DFT results

Crystal	Symmetry	Case	Functional	Remark	Electronic DOS in a window of about ±0.4 eV centered on the Fermi energy [states/eV per atom]
Ga4NPAs2	Pmm2	Sb substituting for N, 1 in 4	HSE06	doubtful: the average over energy may be far from the value at the Fermi level itself, and can even change the other way	0.014